Q: What does DFT-PBEsol give for NbLi3S4 (P-43m) ((001)-plane biaxial strain: +2.25%, cell clamped out of plane)?
A: The theoretical energy band gap is 2.82 eV.

Q: What does MS2 give for MoWN2 (P3m1) (uniaxially strained by +1% along [11-20])?
A: The N(E) within ~0.2 eV of EF is 0.672 states/eV per atom.

Q: What does DFT-PBEsol give for Pd3Pt3Fe2 (P4mm)?
A: The ρ_calc is 14.90 g cm⁻³, the average nearest-neighbour interatomic distance is 2.707 Å, the cell parameter a is 3.843 Å, the unit cell dimension c is 7.665 Å and the average Pd-site bond length (12 nearest neighbors) is 2.712 Å.

Task: estimate the SevenNet-0 (machine-learned potential) result for GaZnYO4 (R3m) ((10-10) plane strained biaxially by -1.6%).
Answer: average volume per atom 12.6 Å³ per atom

Q: What does HSE06@PBE give for a 2D slab of germanium monosulfide (in-plane strain: +1.2%, biaxial)?
A: The ionization potential is 5.01 eV.

Task: estimate the DFT-PBEsol result for WMoO5 (Amm2) (+1.2% biaxial strain in the (001) plane).
Answer: average volume per atom 13.3 Å³ per atom

Q: What does MACE-MPA-0 (machine-learned potential) give for Zr4HfO10 (R-3m) (at a pressure of 15 GPa)?
A: The average volume per atom is 10.7 Å³ per atom.

Task: estimate the MACE-MPA-0 (machine-learned potential) result for Ni2Pd (Immm).
Answer: shear modulus (VRH average) 72.94 GPa, polycrystalline Young's modulus (Hill) 193.0 GPa, Poisson's ratio (Hill) 0.323, longitudinal wave speed cL in a polycrystal 5.313 km s⁻¹, speed of sound (shear waves, polycrystal) 2.717 km s⁻¹ and ΘD (elastic) 390.1 K